First-principles data

Quantum ESPRESSO (ultrasoft) run on Pt/Co₂/Cu₂ stack finished: work function (WF) = 4.59 eV, work of separation of the capping layer = 3.71 J/m²